DFT results

When the reaction Mo(cht)(CO)3 → C10H7MoO3* + H* (by C-H scission, on the surface's metal atoms; Mo(cht)(CO)3 = tricarbonyl(cycloheptatriene)molybdenum) at a full inhibitor layer of ethanol (bound by EtOH → C2H5O* + ½ H2; 6.7 per nm²) on bare (100) face of TiN (1.78 nm² surface unit cell) is calculated with optB88-vdW//r2SCAN+rVV10 (remark: not checked against measurements; from a constrained structure, not a true saddle; its electronic state is in doubt; other bonds change too), the activation barrier from the adsorbed state is 3.40 eV.
We ran r2SCAN+rVV10 on the reaction RuCp2 → C10H9Ru* + H* (by C-H scission; RuCp2 = bis(cyclopentadienyl)ruthenium) on Ru(0001), with a full layer of H in fcc hollows (1.01 nm² cell) (remark: not checked against measurements) and found that its reaction energy from the separated reactants to the adsorbed products, with the surface annealed is 0.55 eV.
We ran r2SCAN+rVV10 on the reaction Cl* + Hf(MeCp)2Me(OMe) → OMe* + Hf(MeCp)2MeCl (Hf(MeCp)2Me(OMe) = methoxo(methyl)bis(methylcyclopentadienyl)hafnium) on chlorinated (-111) surface of monoclinic HfO₂ with terminal and bridging Cl coverages of 2.3 and 6.9 nm⁻², respectively (1.31 nm² surface unit cell) (remark: this method missed its lab check on barriers; includes the strain of a crowded layer) and found that its activation barrier from the adsorbed state is 1.93 eV and its transition-state level, with the zero of energy at the separated reactants is 1.18 eV.
When the reaction O-H* + Ru(tmm)(CO)3 → O-Ru(CO)3(tmm·H)* (Ru(tmm)(CO)3 = tricarbonyl(trimethylenemethane)ruthenium) at a full inhibitor layer of benzoic acid (bound by PhCOOH + OH* → C7H5O2* + H2O; 3.4 per nm²), less one molecule per cell, on a-SiO₂ (4.1 OH/nm²) (1.45 nm² supercell, gas pressure 10 Pa) is calculated with transition-state theory on HSE06-D3(BJ)//r2SCAN+rVV10 (remark: not checked against measurements; one patch of a glass that a learned potential made; the product can fall back, so it assumes a further step that takes 1 s; the slab has a lower form; with estimated vibrations), the base-10 logarithm of the per-site net rate in s⁻¹ at 150 °C, assuming no competing reactions is -23.8, the base-10 logarithm of the per-site net rate in s⁻¹ at 250 °C, assuming no competing reactions is -22.0 and the base-10 logarithm of the per-site net rate in s⁻¹ at 350 °C, assuming no competing reactions is -20.8.